First-principles data

crystal	symmetry	system	theory	remark	result
amorphous Ta2O5 with 4.7 OH per nm²	-	reaction O-H* + O-Hf(C5H5)(NMe2)2* → (O)2Hf(C5H5)(NMe2)* + HNMe2 (later ligand exchange; following O-H* + HfCp(NMe2)3 → O-Hf(C5H5)(NMe2)2* + HNMe2; the grafted Hf is bonded to one O of the surface), 1.27 nm² cell	r2SCAN+rVV10	one patch of a glass that a learned potential made; the starting surface has a lower form	change in outward dipole moment per cell from the pre-reaction to the post-reaction surface (any gaseous product removed) 0.04 e Å
Pt(PF3)2* fragmentation step giving Pt(PF3)* + PF3* on an Pt(111) slab	-	-	harmonic transition-state theory on optB88-vdW//rev-vdW-DF2	the same calculation in rev-vdW-DF2 missed its lab check on barriers; the barrier may be far too high, as the top wasn't joined to the reactant; no saddle, as the path falls straight to the products	base-10 logarithm of the forward reaction rate constant in s⁻¹ at 200 °C 8.3; base-10 logarithm of the forward reaction rate constant in s⁻¹ at 300 °C 8.9; base-10 logarithm of the forward reaction rate constant in s⁻¹ at 400 °C 9.3; base-10 logarithm of the per-site reverse rate constant in s⁻¹ at 300 °C and unit coverages 8.5
(110) CuCl surface	-	ligand transfer Cl* + Ga(CH3)3 → CH3* + GaCl(CH3)2, which hands CH3 to a top Cu atom (originally bonded to 3 Cl), 1.60 nm² slab cell	r2SCAN+rVV10	other bonds change too; the whole slab distorted, so it may not be the real surface	transition-state Bader charge of the reacting Cu atom 0.45 e; transition-state Bader charge of the reacting Cl atom -0.59 e; transition-state Bader charge of the reacting Ga atom 1.36 e; transition-state Bader charge of the reacting C atom -0.28 e
amorphous InGaZnO4 with 6.9 OH per nm²	-	surface O atom (bonded to H and Ga, and to Mo of the adsorbate; donating an H bond to O; 1.4 Å below the adsorbate-free surface's top heavy atom) beside the adsorbed product of the step O-MoF5* + H2O → O-MoF4(OH)* + HF (earlier: MoF6 binds at O-H and loses F as HF), coverage 0.86 per nm²	r2SCAN ΔSCF on r2SCAN+rVV10 geometries	its lab check passed, but had no case like this; one small patch, and a learned potential made the glass; the surface is metastable, as it has a lower form; the product may have lower forms	O 1s binding energy (referenced to the vacuum level of the adsorbate-free surface, calibrated to one measured line) 536.80 eV; O 1s binding energy shift relative to the substrate peak 2.25 eV; initial-state contribution to the substrate-referenced oxygen 1s binding-energy shift 1.37 eV; O 1s final-state shift vs. the substrate line 0.88 eV
Cd-doped wurtzite ZnS with Cd on 33.3% of cation sites	-	zero external stress, random alloy modelled by one Zn32Cd16S48 SQS, no domain walls	DFT-HSE06	not checked against measurements	piezoelectric coefficient e33 0.25 C/m²; piezoelectric coefficient e31 -0.16 C/m²; piezoelectric coefficient e15 -0.12 C/m²; e31,f -0.25 C/m²
amorphous Ga-Zn oxide (Ga:Zn = 5:1)	-	O atom (bonded to 3 Ga; 3.57 Å from the defect) at interstitial H (charge +1; as a hydroxyl; nearest metals Ga at 2.3 Å, Ga at 2.4 Å, Ga at 2.6 Å, Zn at 2.6 Å and Ga at 3.1 Å)	HSE06 on r2SCAN geometries	such values missed their lab check; a learned potential made the glass	¹⁷O QCC (C_Q) 6.21 MHz
HfSiO4	I4_1/amd, tetragonal	vanadium replacing Hf	DFT-HSE06	less sure for a partly filled d or f shell; the host's gap may be too narrow; this method missed its lab check	trap level E_t − E_v (+/0) 1.13 eV; trap depth E_c − E_t (+/0) 6.12 eV; trap level E_t − E_v (0/-) 2.54 eV; trap depth E_c − E_t (0/-) 4.70 eV; trap level E_t − E_v (-/2-) 5.16 eV; trap depth E_c − E_t (-/2-) 2.08 eV
h-BN	P6_3/mmc, hexagonal	B vacancy defect, expt. lattice, defect charge 0, total spin 1/2, symmetry ≈ C2v	r2SCAN on HSE06 geometries	may be spin-contaminated	combined contribution of all boron atoms to the net spin magnetisation 0.01 electrons; combined contribution of all nitrogen atoms to the net spin magnetisation 0.99 electrons
the gas-phase reaction Hf(MeCp)2(CH3)2 + cyclo[CH2SiH2CH2SiH2] → Hf(CH2SiH2CH2SiH2(cyclo[CHCHCHCHC(CH3)]))(MeCp)(CH3)2	-	second reactant: a molecular model of a carbosilane ring of two Si; surface modeled: a low-k organosilicate	ωB97X-D3(BJ)	-	Hf···C distance for the cleaved bond in the product 5.22 Å; Mayer's bond order for the ruptured hafnium-carbon bond in the reaction product 0.00; d(Hf–C) of the new bond in the product 2.23 Å; Mayer bond order of the product's new hafnium–carbon bond 0.92; d(Si–C) of the new bond in the product 1.90 Å; Mayer bond order of the product's new silicon–carbon bond 0.93
individual molybdenum adatom on a two-monolayer pseudomorphic palladium film on Cu(100)	-	-	RPBE	the same calculation in r2SCAN+rVV10 missed its lab check on metal adatoms; the adatom is partly embedded, or the surface buckles under it; probably depends on the cell's size; functionals disagree on its spin; the added element's arrangement is assumed	adatom adsorption energy, E_ads = E(slab+atom) − E(slab) − E(atom) -4.967 eV
ZrO2(-111) (monoclinic, clean surface)	-	Si atom (bonded to H and 3 N, and to O of the surface) of intact adsorbed SiH(NMe2)3, coverage = 0.75/nm2	r2SCAN+rVV10	-	bonded Si–H distance 1.50 Å; shortest Si–N bond length 1.73 Å; longest Si–N bond length 2.00 Å; Si–O bond length to the surface 1.70 Å; height above the topmost non-hydrogen atom of the adsorbate-free surface 1.5 Å
three-coordinated Si bonded to one Ge, one O and one Si near the interface of HfO2/SiO2 on Si0.5Ge0.5(001) biaxially strained to Si	-	0.7 Å into the Si0.5Ge0.5 from interface 1, the upper (001) face of Si0.5Ge0.5 against SiO2, total charge +1, reaction: Si-H + H in a bond of the channel → bare Si + H2	HISS + transition-state theory with a kT/h prefactor	one path at one site in one model; the same calculation in HSE06 missed its lab check	log10 of the zero-point-energy-corrected forward reaction frequency in Hz (s⁻¹) at 125 °C 1.9; log10 of the zero-point-energy-corrected forward reaction frequency in Hz (s⁻¹) at 400 °C 6.7; log10 of the reverse-reaction rate per second with zero-point vibrational energy correction, 125 °C 3.1; log10 of the reverse-reaction rate per second with zero-point vibrational energy correction, 400 °C 7.3
surface reaction SiHCl3(a) → SiHCl2(a) + Cl(a) on the Si termination of Mo3Si(110) in the presence of 8.9 preadsorbed Si atoms per nm²	-	slab cell with a surface area of 1.35 nm²	rev-vdW-DF2	-	length of the breaking Si-Cl bond in the transition state 2.25 Å; imaginary frequency of the transition state (magnitude, rigid slab) 26 1/cm; transition-state net Bader charge of the adsorbate -0.36 e; ZPE correction to the forward barrier -0.04 eV
wet-chemical oxidation of the Ge–Ge bond in the germanium model GeH(OH)2-GeH3 with aqueous H2SO5 as the oxidant	-	stepwise oxidation by 1 molar preassociated etchant with 3 added explicit waters	PBE0-D3(BJ)/SMD//B3LYP-D4	this method missed its lab check; the change with temperature is unreliable; B3LYP-D4 and ωB97M-V disagree, so the saddle may be misplaced; ωB97M-V's barriers for Ge and SiGe are far above those from measured etch rates	log10(k_Eyring/s⁻¹) per bond at 80 °C with 1 mol/L pre-associated etchant -0.2; log10(k_Eyring/s⁻¹) per bond at 130 °C with 1 mol/L pre-associated etchant 0.1
hydroxyl-terminated beta-Ga2O3 (010) surface carrying 5.8 OH/nm² at terminal sites and 5.8 OH/nm² at bridging sites	-	F atom (bonded to Mo, and to Ga of the surface; one of 3 alike) of intact adsorbed MoF6, coverage = 0.73/nm2	r2SCAN ΔSCF on r2SCAN+rVV10 geometries	its lab check passed, but had no case like this; at best metastable, as a reacted form is lower; a bond of the surface opens	F 1s binding energy (referenced to the vacuum level of the adsorbate-free surface, calibrated to one measured line) 690.53 eV
the reaction Al(CH3)2ClF* → Al(CH3)2Cl* + F* on Al-terminated D023-ZrAl3(110)	-	-	r2SCAN+rVV10//rev-vdW-DF2	the same calculation in rev-vdW-DF2 missed its lab check	activation energy (E_a) relative to the adsorbed reactant state 1.05 eV
In-Ga-Zn oxide (amorphous, 5:1:6 metal atomic ratio)	-	In atom (bonded to 6 O at 2.08 to 2.37 Å), undefected host, quenched structure no. 7	LAK on r2SCAN geometries	such values missed their lab check, which had only other elements; a learned potential made the glass	¹¹⁵In nuclear quadrupole coupling constant (C_Q) 249 MHz
initially bare cubic TaN(100), then modified (added Cl: 10.4 per nm²)	-	recoil ejection of Cl from the surface, kick along the outward normal to the Cl atom, which has 1 Cl-Ta bond to the surface and is outermost, 0.77 nm² cell at 0 K, one trajectory after a recoil of 5.141 eV	r2SCAN molecular dynamics	-	site-projected magnetic moment of the Cl (atomic spheres) at 9.92 fs 0.00 μ_B; site-projected magnetic moment of the Cl (atomic spheres) at 21.26 fs 0.00 μ_B; site-projected magnetic moment of the Cl (atomic spheres) at 34.33 fs 0.00 μ_B; site-projected magnetic moment of the Cl (atomic spheres) at 49.64 fs 0.11 μ_B; site-projected magnetic moment of the Cl (atomic spheres) at 66.46 fs 0.23 μ_B; site-projected magnetic moment of the Cl (atomic spheres) at 88.92 fs 0.34 μ_B
TaAl3	I4/mmm, tetragonal	D0₂₂ structure, equibiaxial tension in (110), normal direction relaxed	DFT-r2SCAN	past the first instability in r2SCAN	minimum acoustic tensor eigenvalue ρv² under 14% biaxial strain 24.2 GPa
RhSi	Pnma	Sb migration by the vacancy mechanism, on Si's site, paired with a vacancy of Si, axes b < a < c, rich limits set by the pure elements or spontaneous vacancies, ignoring other compounds	RPBE on r2SCAN geometries	the same calculation in r2SCAN missed its lab check; diffusion in real samples may be far faster	E_a for diffusion, equilibrium c_v, Rh-rich 2.25 eV; E_a for diffusion, equilibrium c_v, Si-rich 3.83 eV
SiI on Co/Si-terminated CoSi2(110)	-	-	rev-vdW-DF2	-	sum of net atomic Bader charges over the adsorbate 0.02 e; ΔΦ upon adsorption (1 adsorbate per 1.21 nm²) 0.02 eV; largest harmonic frequency of the adsorbed species 377 1/cm
an α-In2Se3-type monolayer of Al2Se2Te (Se-Al-Se-Al-Te from the bottom)	-	the polar form is the one with its fourfold metal below, in a form with the polarity reversed, on its own relaxed lattice	DFT-PBEsol	not checked against measurements; the gap closes away from the polar form, so it's sensitive to the k-mesh	relative energy with respect to the polar structure 78.63 meV per 5-atom cell
EtSH/Ni(100) (clean surface)	-	not dissociated, surface concentration 1.04E14 cm-2	r2SCAN+rVV10	at best metastable, as a reacted form is lower in r2SCAN+rVV10	length of the shortest adsorbate-to-surface S-Ni bond 2.13 Å; largest change in S-H bond length on adsorption 0.015 Å; largest change in S-C bond length on adsorption 0.013 Å
CoAl	Pm-3m	P trapped at a vacancy of Co, P next to 8 Al and 6 Co	DFT-r2SCAN	run without spin, though r2SCAN would give the crystal moments	q_Bader(P) -1.94 e; P Bader volume 19.5 Å^3
Mn-doped wurtzite ZnO with Mn on 25% of cation sites	-	relaxed lattice parameters and positions (zero stress), one Zn36Mn12O48 SQS, no configurational averaging	DFT-HSE06	the same calculation in r2SCAN+rVV10 missed its lab check; an electronic state is unsure	high-frequency dielectric constant perpendicular to the c axis 3.81; high-frequency dielectric constant parallel to the c axis 3.87
4H-SiC	P63mc	As on Si's site next to Be on Si's site, 4H polytype, charge -1, on the Si site with 4 C at 1.89 to 1.90 Å, atom: Be with 4 C at 1.88 to 1.91 Å, part of the defect	PBEsol ΔSCF on r2SCAN geometries	such values missed their lab check, which had only other elements	Be 1s binding energy minus that of beryllium substituting for silicon in charge state -2 0.39 eV
diffusion of the pair of substitutional Ni and a vacancy on Si sites along the (114)[1-10] symmetric tilt grain boundary in C11b MoSi2	-	-	RPBE	not checked against measurements; may be too low, as the bulk's cell is small	migration barrier in the easiest direction minus the bulk's, plus the segregation energy -3.64 eV
6-layer WSe2 with AbA CaC AbA CaC AbA BcB stacking	-	sites labeled bottom to top, uppercase for anions and lowercase for cations	DFT (LDA)	not checked against measurements	average electrostatic potential at the atoms of layer 2 relative to those of layer 1 (layers numbered from the bottom) 76.4 mV; average electrostatic potential at the atoms of layer 3 relative to those of layer 2 (layers numbered from the bottom) -61.2 mV; average electrostatic potential at the atoms of layer 4 relative to those of layer 3 (layers numbered from the bottom) 60.9 mV; average electrostatic potential at the atoms of layer 5 relative to those of layer 4 (layers numbered from the bottom) -63.6 mV; average electrostatic potential at the atoms of layer 6 relative to those of layer 5 (layers numbered from the bottom) -78.3 mV
Os2Al3	I4/mmm, tetragonal	unsupported 2.12-nm-thick nanosheet with (001) faces, made, 15-atomic-layer slab, Al-terminated on both sides, unrelaxed spacing of 1.26 Å to the subsurface Os layer	DFT-r2SCAN	not checked against measurements	energy per atom relative to the bulk crystal at 0 K 0.126 eV/atom; excess energy per unit nominal surface area at 0 K 1.57 J/m^2
subsurface interstitial N under the Ni/Si-terminated NiSi(010) surface	-	axes b < a < c, the most weakly bound atom of an adsorbed layer of 5.2 N atoms/nm² (3 per cell), with the others left on the surface, most stable site up to 2.15 Å deep	r2SCAN+rVV10 on rescaled rev-vdW-DF2 geometries	the same calculation in rev-vdW-DF2 missed its lab check on pure metals	energy relative to adsorbed N 2.46 eV
hydroxylated monoclinic HfO2(001), with 7.6 bridging OH per nm²	-	reaction O-Hf(C5H5)(NMe2)2* + H2O → O-Hf(C5H5)(NMe2)(OH)* + HNMe2 (co-reactant's ligand exchange; following O-H* + HfCp(NMe2)3 → O-Hf(C5H5)(NMe2)2* + HNMe2; the grafted Hf is bonded to two O and one OH of the surface), 1.06 nm² cell	rev-vdW-DF2//r2SCAN+rVV10	r2SCAN+rVV10 missed its lab check on barriers; a higher saddle may lie on the way; the barrier may be largely the molecule's release from another site; the path ends above the lowest product, and the step's own rise may be far lower	ΔE‡_overall, largest rise from any state to a subsequent one, desorption step included 0.87 eV
In-Ga-Zn oxide (amorphous, 1:4:1 metal atomic ratio)	-	Ga atom (bonded to 4 O; 3.80 Å from the defect) at interstitial H (charge -1; as H on metal; nearest metals In at 1.7 Å, Ga at 2.6 Å, In at 2.7 Å, Ga at 2.8 Å and Zn at 2.8 Å)	DFT-r2SCAN	such values missed their lab check; a learned potential made the glass; usually not the lowest form at this charge	⁷¹Ga quadrupole coupling C_Q (eQV_zz/h) -12.6 MHz; EFG tensor asymmetry 0.77